{"compound": "tetragonal BaPt2Zn2", "space_group": "I4/mmm, tetragonal", "system": "at a pressure of 3 GPa", "method": "r2SCAN+SOC", "atomic volume [Å³/atom]": 20}
{"compound": "HfZrTi2Ni4Ge4", "space_group": "Pm", "system": "+3.38% shear strain between [010] and [001]", "method": "HSE06", "remark": "without LO-TO splitting", "highest phonon wavenumber at q = 0 (without LO–TO splitting) [cm^-1]": 298}
{"compound": "orthorhombic In2NP", "space_group": "Pmc2_1, orthorhombic", "method": "WC", "ΔEf [eV atom⁻¹]": -0.1}
{"compound": "rhombohedral Pd3SeS5", "space_group": "R3, rhombohedral", "method": "rVV10", "bulk modulus [GPa]": 59}
{"compound": "trigonal AgCuF6", "space_group": "P312, trigonal", "system": "[11-20]–[1-100] shear strain: +3.6%", "method": "r2SCAN+D4", "net magnetization [μ_B/atom]": 0.0}
{"compound": "tetragonal NbMo5", "space_group": "P4/mmm, tetragonal", "method": "r2SCAN", "c-axis resistivity scaling figure of merit (ρ0λ) [10⁻¹⁶ Ω m²]": 7.485}
{"compound": "enargite-type Cu3PS4", "system": "under biaxial strain of -1.6% in the (001) plane", "method": "HSE06", "calculated minimum direct band gap [eV]": 2.538}
{"compound": "tetragonal ordered AlP0.5Sb0.5", "space_group": "P-4m2, tetragonal", "system": "(110) in-plane biaxial strain of +2%, no out-of-plane cell relaxation", "method": "PBEsol", "E(ε) − E(0) [meV atom⁻¹]": 8.632, "average in-plane stress (σxx + σyy)/2 (tensile > 0) [GPa]": 2.773}
{"compound": "V5Os", "space_group": "Cmmm", "method": "HSE06", "atomic volume [Å³/atom]": 13}
{"compound": "rhombohedral Cd3Zn2S3Se2", "space_group": "R3m, rhombohedral", "method": "PBEsol", "remark": "without LO-TO splitting", "highest phonon wavenumber at q = 0 (without LO–TO splitting) [cm^-1]": 326}
{"compound": "tetragonal Zr2WIn", "space_group": "P4/mmm, tetragonal", "method": "PBEsol", "remark": "without LO-TO splitting", "highest phonon wavenumber at q = 0 (without LO–TO splitting) [cm^-1]": 219}
{"compound": "rhombohedral Ca2Au3Si", "space_group": "R-3m, rhombohedral", "method": "r2SCAN", "ΔEf [eV atom⁻¹]": -0.6}
{"compound": "orthorhombic Cs4Na2Li2TeSe3", "space_group": "Fmm2, orthorhombic", "system": "at a pressure of 3 GPa", "method": "HSE06", "remark": "without LO-TO splitting", "highest phonon wavenumber at q = 0 (without LO–TO splitting) [cm^-1]": 318}
{"compound": "YOI", "space_group": "R-3m", "method": "MACE-MPA-0+D3(BJ) (machine-learned potential)", "atomic volume [Å³/atom]": 24}
{"compound": "rhombohedral Mg2In2O5", "space_group": "R3m, rhombohedral", "system": "uniaxial strain ε = -1.5% along [0001]", "method": "r2SCAN+D3(BJ)", "calculated minimum direct band gap [eV]": 2.227}
{"compound": "tetragonal RhPt2Mg3", "space_group": "P4/mmm, tetragonal", "method": "r2SCAN", "crystallographic density Dx [g/cm^3]": 10.36, "mean nearest-neighbour (NN) spacing [Å]": 2.686, "lattice parameter along the a axis [Å]": 3.125, "unit-cell parameter c [Å]": 9.289, "⟨dNN⟩ (Pt site, 14-fold coordination) [Å]": 2.888}
{"compound": "rhombohedral HgGeF6", "space_group": "R-3, rhombohedral", "method": "HSE06", "ΔEf [eV atom⁻¹]": -2.2}
{"compound": "Ni2CuSn", "space_group": "I4/mmm", "system": "+1% biaxial strain in the (001) plane", "method": "PBEsol", "min. optical phonon freq. at Γ (imag. as negative) [cm^-1]": 150.8}
{"compound": "hexagonal BaTiAs2", "space_group": "P6_3/mmc, hexagonal", "system": "under biaxial strain of +3.6% in the (0001) plane", "method": "LDA (VWN)", "remark": "doubtful", "electronic DOS in a window of about ±0.2 eV centered on the Fermi energy [states/eV per atom]": 0.374}
{"compound": "orthorhombic ordered W0.5Mo0.5", "space_group": "Cmmm, orthorhombic", "method": "r2SCAN", "electronic DOS in a window of about ±0.2 eV centered on the Fermi energy [states/eV per atom]": 0.484, "⟨vF⟩ [10⁵ m/s]": 8.126, "direction-averaged Drude plasma frequency [eV]": 7.933, "(ρλ)_avg over directions [10⁻¹⁶ Ω m²]": 7.437}
{"compound": "tetragonal RuSi2", "space_group": "I4/mcm, tetragonal", "method": "TM", "atomic volume [Å³/atom]": 14}
{"compound": "monoclinic CaAl2O4", "space_group": "P2_1/m, monoclinic", "system": "under biaxial strain of -1.6% in the (001) plane", "expt.": "unstrained CaAl2O4 (P21/c): refractive index = 1.643 (at 589 nm)", "method": "HSE06+BSE", "BSE refractive index at 589 nm": 1.834}
{"compound": "Au3In", "space_group": "P4/mmm", "method": "PET-OMAD-S (machine-learned potential)", "ΔEf [eV atom⁻¹]": -0.1}
{"compound": "rhombohedral Cd4ZnSeTe4", "space_group": "R3m, rhombohedral", "method": "PBEsol", "remark": "doubtful: two programs disagree under PBEsol", "lattice thermal conductivity parallel to c (300 K) [W m-1 K-1]": 4.173}
{"compound": "In2Ga2BAs5", "space_group": "I-4m2", "method": "LDA", "ΔEf [eV atom⁻¹]": -0.1}
{"compound": "monoclinic MgHg3S2SeTe", "space_group": "Cm, monoclinic", "method": "HISS", "hole eff. mass (directional harmonic avg.) [m0]": 0.238, "excess enthalpy over a mechanical mixture of Cm Hg4S2SeTe and Cm Mg4S2SeTe [meV atom⁻¹]": 10.73}
{"compound": "triclinic K6B2SbAsP2", "space_group": "P1, triclinic", "method": "r2SCAN", "εs": 9}
{"compound": "tetragonal YScIn2N4", "space_group": "P4mm, tetragonal", "method": "vdW-DF3-opt1", "ΔEf [eV atom⁻¹]": -1.0}
{"compound": "orthorhombic Y3Au3Ag3Al2Ga", "space_group": "Imm2, orthorhombic", "system": "uniaxial strain ε = +1.2% along [001]", "method": "PBEsol", "lattice parameter along the a axis [Å]": 4.725, "cell parameter along the b axis [Å]": 14.20, "unit-cell parameter c [Å]": 6.833, "crystallographic density Dx [g/cm^3]": 9.452, "mean nearest-neighbour (NN) spacing [Å]": 2.851, "smallest first-neighbour distance of silver [Å]": 2.838}
{"compound": "orthorhombic ScInSnAl", "space_group": "Pmmm, orthorhombic", "method": "PBEsol", "min. optical phonon freq. at Γ (imag. as negative) [cm^-1]": 65.08}
{"compound": "tetragonal VRe2", "space_group": "I4/mmm, tetragonal", "method": "BEEF-vdW", "remark": "without LO-TO splitting", "highest phonon wavenumber at q = 0 (without LO–TO splitting) [cm^-1]": 280}
{"compound": "cubic Ra2ZrSnO6", "space_group": "Fm-3m, cubic", "system": "under biaxial strain of -1% in the (001) plane", "method": "PET-MAD-S 1.6 (machine-learned potential)", "E(ε) − E(0) [meV atom⁻¹]": 3.005, "average in-plane stress (σxx + σyy)/2 (tensile > 0) [GPa]": -3.097}